Computed values

## Na2Mn(SO4)2·2H2O in P21/c
r2SCAN+U results
me* at 3° from c: 0.50 mₑ
me* along b: 0.54 mₑ
effective electron mass at 3° to the a* axis: 0.58 mₑ

## C28H37N3O9 in P1, no. 1
r2SCAN+rVV10 results
me* along b: 3.1 mₑ
electron effective mass along the a axis: 34 mₑ

## Ca3WO5Cl2 in Pnma
r2SCAN results
me* along b: 1.6 mₑ
c-axis electron effective mass: 1.9 mₑ

## RbAuTe in Pmma, no. 51
r2SCAN+rVV10 results
electron effective mass along the a axis: 0.20 mₑ
me* along b: 0.86 mₑ
c-axis electron effective mass: 0.87 mₑ

## Mn(BH4)2 in I41/acd
r2SCAN results
effective mass of electrons in the (001) plane: 3.2 mₑ
c-axis electron effective mass: 2.3 mₑ

## NaCaPaO4 in Imma, no. 74
r2SCAN results
me* along b: 3.6 mₑ
c-axis electron effective mass: 38 mₑ
electron effective mass along the a axis: 43 mₑ

## Rb2Nb3O5Cl7 in C2/c, no. 15
r2SCAN results
me* along b: 8.7 mₑ
me* at 14° from c: 18 mₑ

## Ra2PCl in R-3m, no. 166
r2SCAN+rVV10 results
effective mass of electrons in the (001) plane: 0.50 mₑ
c-axis electron effective mass: 0.47 mₑ